InAg₂Ca₃ in #65 | DFT-r2SCAN | shortest Ca–Ag distance 3.15 Å | shortest Ca–In distance 3.25 Å
AlAu₃La in #194 | DFT-r2SCAN | σ_abs/V for a small spherical nanoparticle in water at λ = 400–700 nm 20 μm²/μm³ | σ_abs/V for a small spherical nanoparticle in water at λ = 700–1350 nm 5.4 μm²/μm³